DFT results

Ru(0001), with a quarter layer of O in hcp hollows (2×2), surface Ru atom (bonded to 9 Ru, and to F of the adsorbate; 1.2 Å below the adsorbate-free surface's top heavy atom) beside intact adsorbed CH3F, coverage 0.99 per nm²
functional: RPBE ΔSCF on r2SCAN+rVV10 geometries
remark: its lab check passed, but had no case like this
Ru 3d5/2 binding energy (referenced to the Fermi level, calibrated to one measured line): 279.62 eV
Ru 3d5/2 binding energy shift relative to the substrate peak: -0.37 eV

amorphous InGaZnO4 with 6.9 OH per nm², band of the O-H stretch of OH bonded to Ga (one mode per cell) at the reacting site before the step O-ZrCl3* + H2O → O-ZrCl2(OH)* + HCl (earlier: ZrCl4 binds at O-H and loses Cl as HCl), 1.2 nm² cell
functional: rev-vdW-DF2
remark: such values missed their lab check in r2SCAN+rVV10; one small patch, and a learned potential made the glass; other bonds also changed, which the equation doesn't show
harmonic vibrational frequency: 3665 cm^-1

the fourth transition state in the aqueous cleavage of the Si-O bond of SiF3-OSi(OH)3 (a cluster model of SiO2) by F⁻, 6 further explicit waters, etchant at 1 mol/L, associative path; at this point: H transfer
functional: ωB97M-V/SMD//B3LYP-D4
Wiberg index of the scissile Si–O bond to the leaving group: 0.43
IAO partial charge of the central Si: 1.96 e
IAO partial charge of the leaving oxygen atom: -0.92 e

an O vacancy with added N near the interface of amorphous HfO2 on amorphous SiO2, 1.2 Å into the amorphous HfO2 from interface 1
functional: TASK
remark: one site in one model; shallow levels aren't counted; the passivant doesn't stay bonded at the defect; includes a wider rearrangement of the stack; a more oxidized form may be more stable
stable charge state at the VBM of amorphous HfO2: 5 e
equilibrium defect charge in the n-type limit, EF = EC of amorphous HfO2: -1 e

(101)-oriented alpha-cristobalite SiO2 with 4.9 Q3 Si-OH surface sites per nm², band of the O-H stretch of weakly hydrogen-bonded OH bonded to Si (the lower in wavenumber of 2 such; 3 modes per cell) at the reacting site before the step O-H* + Si(nPr)(OMe)3 → O-Si(OMe)3* + C3H8, 1.6 nm² per periodic cell
functional: rev-vdW-DF2
remark: not checked against measurements
surface-normal component of the infrared intensity per cell: 49 km/mol

amorphous phase of SrTiO3, reaction Ti-O + H2 → Ti-H + H-O of one molecule with one Ti-O bond, one site chosen for a low-lying TS, bond length 1.98 Å, attacked Ti neighbors: 5 O, leaving O neighbors: 3 Ti + 1 Sr, angles to the bond: 96°, 107°, 156°
functional: transition-state theory on r2SCAN+rVV10
remark: not checked against measurements; a learned potential made the glass; other bonds change too; may be several orders of magnitude too high; the search is unsure in glasses with a metal; reducing the cations instead may be far more favourable; the attacked bond doesn't fully break; no tunnelling or back reaction
reaction rate per bond at 25 °C in equilibrium with a gas reservoir at 1 bar (log10 of the value in s⁻¹): -6.6

Hf on Si's site near the interface of SiO2 on the polar faces of 4H-SiC, 2.5 Å into the amorphous SiO2 from interface 2, the C face, (000-1), of 4H-SiC against SiO2, at a site bonded to 1 C + 3 O, Fermi level at the VBM of 4H-SiC, against hcp Hf and Si
functional: HSE06
remark: one site in one model; includes a wider rearrangement of the stack; its rebonding leaves an atom further out short of a bond; a hybrid's energy for a metal is a doubtful reference; not checked against measurements
E^f (q = +2): -1.39 eV
E^f (q = +1): -1.43 eV
E^f (q = 0): 0.25 eV
E^f (q = -1): 1.58 eV
E^f (q = -2): 4.11 eV

gas-phase protonolysis of the hfac ligand of Ir(hfac)(CO)2 by N2H4, forming Ir(NH2NH)(CO)2 and Hhfac, Hhfac: hexafluoroacetylacetone (enol), hfac: hexafluoroacetylacetonate
functional: ωB97X-D3(BJ)
298 K reaction entropy at 1 bar: 28.8 J/(mol K)
ZPE contribution to the enthalpy of reaction: 1.2 kJ/mol

the reaction N2O* → NO* + N* on Mo(110) precovered with 1.7 PhEt per nm², 1.75 nm² cell, PhEt: ethylbenzene
functional: r2SCAN+rVV10//rev-vdW-DF2
remark: the same calculation in rev-vdW-DF2 missed its lab check on clean surfaces' barriers; the search may have missed a lower arrangement of the layer; the clean surface's cell may differ in width; the clean surface's value is doubtful
change in transition-state energy from the clean surface, with both energies relative to the gas: -0.08 eV

amorphous In-Ga-Zn-O (In:Ga:Zn = 2:1:1), O atom (bonded to 3 In and 1 Zn; 3.47 Å from the defect) at an O vacancy (charge +2; the missing O was bonded to 3 In and 1 Zn; nearest metals In at 2.2 Å, In at 2.4 Å, In at 2.4 Å, Zn at 2.9 Å and Ga at 3.5 Å)
functional: HSE06 on r2SCAN geometries
remark: such values missed their lab check; a learned potential made the glass; includes a lasting rearrangement of the glass; the sign means little, as η is near 1
electric quadrupole coupling constant C_Q of the O-17 nucleus: -2.22 MHz

gaseous SeMe(NEt2), name: (diethylamido)(methyl)selenium
functional: B2GP-PLYP-D3(BJ)//ωB97X-D3(BJ)
remark: not checked against measurements; the ion is at best metastable
adiabatic ionization potential: 7.07 eV

interstitial nitrogen just below the Si/Ti-terminated (210) surface of TiSi, axes b < c < a, the most weakly bound atom of an adsorbed layer of 5.1 N atoms/nm² (5 per cell), with the others left on the surface, most stable site 2.15 to 4.3 Å deep
functional: rev-vdW-DF2
N vibrational frequency (lowest of three modes, frozen lattice): 269 cm^-1
frequency ν of the second stiffest of the three localized N modes with the host held fixed: 383 cm^-1
N vibrational frequency (highest of three modes, frozen lattice): 638 cm^-1

amorphous In-Ga-Zn-O (In:Ga:Zn = 2:1:3), O atom (bonded to 1 In and 2 Ga; 2.96 Å from the defect) at an O vacancy holding one H (charge -1; as H on metal; the missing O was bonded to 1 In and 3 Zn; nearest metals In at 1.6 Å, Zn at 2.0 Å, Zn at 2.0 Å, Zn at 2.2 Å and Zn at 3.1 Å)
functional: LAK on r2SCAN geometries
remark: such values missed their lab check; a learned potential made the glass; it may ionize in a larger cell; metals trap two of the electrons, and in HSE06 such forms are almost never as stable as charge +1
electric quadrupole coupling constant C_Q of the O-17 nucleus: 4.14 MHz

surface reaction CCHC(ads) → CHC(ads) + C(ads) on carbon-covered Rh(111) (4.0 C atoms/nm²), slab cell with a surface area of 1.01 nm²
functional: harmonic transition-state theory on r2SCAN+rVV10//rev-vdW-DF2
remark: the same calculation in rev-vdW-DF2 missed its lab check on clean surfaces' barriers; the layer rearranges into a higher form than its reference, and a lower one may exist; the slab's lower magnetic state isn't used
log10(kf/s⁻¹) at 200 °C: -1.3
log10(kf/s⁻¹) at 300 °C: 1.3
log10(kf/s⁻¹) at 400 °C: 3.2
log10 of the reverse rate coefficient in s⁻¹ per surface site at 300 °C, for unit coverages of the reacting species: 4.4

amorphous Ga-Zn oxide (Ga:Zn = 2:1), Ga atom (bonded to 4 O at 1.82 to 1.89 Å), defect-free, quenched sample 8
functional: r2SCAN with semicore states
remark: such values missed their lab check; a learned potential made the glass
⁷¹Ga QCC (C_Q): 19.6 MHz

hydroxylated (001) surface of anatase TiO2 with 4.7 terminal OH groups per nm², Br atom (in Br3Ti; bonded to Ti; one of 2 alike) of the adsorbed product of the step O-H* + TiBr4 → O-TiBr3* + HBr, coverage 0.78 × 10¹⁴ cm⁻²
functional: r2SCAN ΔSCF on r2SCAN+rVV10 geometries
remark: not checked against measurements; the real surface's full reconstruction is left out; the product may have lower forms
Br 3d5/2 binding energy minus that of Br bonded to Ti in gaseous TiBr4: -2.06 eV
initial-state contribution to the bromine 3d5/2 chemical shift from bromine bonded to titanium in TiBr4 vapour: -0.94 eV
final-state contribution to the Br 3d5/2 core-level shift relative to Br bonded to Ti in gas-phase TiBr4: -1.12 eV

the aqueous cleavage of the Si-N bond of Si(SiH3)3-NHSiH3 (a cluster model of silicon-rich nitride) by F⁻, 3 further explicit waters, etchant at 1 mol/L, associative path
functional: r2SCAN-D4/SMD//B3LYP-D4
remark: this method missed its lab check; the vibrations don't confirm a saddle
Gibbs free energy of TS3 (Si-N bond cleavage) relative to the separated reactants at 25 °C: 72.8 kJ/mol

aqueous oxidation of the Ge-Ge bond of GeH3-GeH3 (a cluster model of germanium) by ClO⁻, microsolvated by 3 additional waters, 1 mol/L etchant, concerted oxidation
functional: PBE0-D3(BJ)/SMD//B3LYP-D4
remark: this method missed its lab check
ΔG(separated reactants → reactant complex) at 25 °C: 31.5 kJ/mol
Gibbs energy of the transition state relative to the separated reactants (2 Ge-O bonds form, Ge-Ge breaks and O-Cl breaks, 25 °C): 115.8 kJ/mol
ΔG of the product complex vs. separated reactants (25 °C): -295.2 kJ/mol

CH3 adsorbate on the Al termination of Al3Ti(110) with an existing N(CH3)2 adlayer (3.6 N(CH3)2 nm⁻²), slab cell with a surface area of 1.4 nm²
functional: r2SCAN+rVV10//rev-vdW-DF2
remark: the same calculation in rev-vdW-DF2 missed its lab check on clean surfaces
adsorption energy ΔE_ads (exothermic negative): -1.87 eV
ΔE_ads relative to the clean surface (positive = weaker adsorption): -0.11 eV

bare Si(001)-(2×1) surface, biaxial strain −1.5%, neutral S atom on Si's site, in-plane supercell area 2.29 nm²
functional: HSE06-D3(BJ)//r2SCAN+rVV10
remark: r2SCAN+rVV10 missed its lab check; its electronic state is in doubt; may include the trapping of the dopant's carrier
ΔE_seg (L9 → L1, surface layer), <0 favourable: -3.45 eV
E_seg, 9th → 2nd layer (negative if favorable): -1.55 eV
E_seg, 9th → 3rd layer, between dimer rows (negative if favorable): -0.31 eV
E_seg(9→3), site below a dimer row, negative = favourable: -1.46 eV
segregation energy from the ninth to the fourth atomic layer (between the dimer rows), negative if favourable: -0.23 eV
sixth-layer segregation energy, referenced to the ninth layer, negative if favourable: -0.23 eV

wurtzite AlN, Pt_Al, charge -2, spin 1/2, about C1 symmetry, nucleus: N with 3 Al at 1.80 to 1.84 Å and 1 Pt at 2.06 Å, 2.06 Å from the atom with the most spin
functional: r2SCAN on HSE06 geometries
remark: in a test radical the isotropic part was over 25% off the all-electron value
isotropic ¹⁴N hfcc: 2.07 MHz
axial part b of the ¹⁴N hyperfine interaction (A∥ = a_iso + 2b): 4.69 MHz

4H-SiC [P63mc], (H_i–Ge_Si) defect complex, quasi-cubic Si site, spin moment 1 μB in charge state 0 and 0 μB in charge state -1
functional: HISS
remark: one charge is never the lowest (negative U); the pair isn't bound at some charges
ΔQ (0/-1): 1.15 amu^½ Å
largest atomic displacement between the 0 and -1 charge states: 0.20 Å

amorphous In-Ga-O with In:Ga = 1:5, O atom (of a hydroxyl; neighbours Ga at 2.19 Å (which has 6 O), In at 2.25 Å (5 O), In at 2.31 Å (6 O); H at 0.971 Å; 0.97 Å from the defect) at interstitial H (charge +1; as a hydroxyl; nearest metals Ga at 2.5 Å, In at 2.6 Å, Ga at 2.6 Å, In at 2.6 Å and Ga at 2.7 Å)
functional: HSE06 on r2SCAN geometries
remark: such values missed their lab check; a learned potential made the glass
electric quadrupole coupling constant C_Q of the O-17 nucleus: -6.09 MHz
quadrupole asymmetry parameter η: 0.40

gas-phase reaction of ReF6 with (CH3)2NNH2 to form Re(CH3N(CH3)NH)F5 by proton transfer and HF elimination
functional: ωB97X-D3(BJ)
298 K reaction entropy at 1 bar: -39.6 J/(mol K)
ZPE contribution to the enthalpy of reaction: -0.2 kJ/mol